DFT results

Compound	Theory	Remark	0 K thermochemical limit for the reaction [eV]
the gas-phase dissociative electron attachment e⁻ + RhI(CO)3 → Rh(CO)3⁻ + I	r2SCAN-D4//ωB97X-D3(BJ)	not checked against measurements	0.18
fragmentation of an isolated GeH3(CF3) molecule into GeH3⁻ and CF3 upon electron attachment	ωB97M-V//ωB97X-D3(BJ)	not checked against measurements	1.67
CrOCl⁻ formation by electron attachment to gas-phase CrOCl2 with loss of a neutral chlorine atom	CCSD(T)//ωB97X-D3(BJ)	not checked against measurements; some of this molecule's thresholds have a large triples correction	1.94
ionizing electron–SnF2(NH2)2 collision in the gas phase that yields the SnF2(NH2) cation, a neutral NH2 fragment and 2 free electrons	CCSD(T)//ωB97X-D3(BJ)	not checked against measurements; a structure keeps a stray imaginary mode	11.94
gas-phase dissociative electron attachment e⁻ + ZrCl2(NEtMe) → ZrCl(NEtMe) + Cl⁻	PBE0-D3(BJ)//ωB97X-D3(BJ)	not checked against measurements; a ground state's spin is unsure	1.82
EI fragmentation FeBr2(CO) + e⁻ → [CO]⁺ + FeBr2 + 2e⁻ (gas phase)	ωB97M-V//ωB97X-D3(BJ)	not checked against measurements	14.71
ionizing collision of an electron with a free SnF2(NH2)2 molecule producing SnF(NH2)2 + F⁺ + 2e	PBE0-D3(BJ)//ωB97X-D3(BJ)	not checked against measurements	22.12
gas-phase ion-pair formation e⁻ + B(SMe)3 → B(SMe)2⁺ + SMe⁻ + e⁻	CCSD(T)//ωB97X-D3(BJ)	not checked against measurements	8.82